Calculated properties

## dried amorphous SiO2, with strained, exposed Si and 1.4 free OH per nm², C atom (in C2H4; bonded to 2 H and C, and to Si of the surface) of reacted C2H4 (inserted into a surface Si-O bond), coverage 0.69 per nm²
r2SCAN on r2SCAN+rVV10 geometries results
remark: one small patch, and a learned potential made the glass; the surface is metastable, as it has a lower form; other products may be lower
Bader charge of C (ground state): -0.69 e
Bader charge of C (with the core hole, counting its charge): -1.38 e
adsorbate's gain of Bader electrons with the core hole (which overstates the charge transfer): 0.30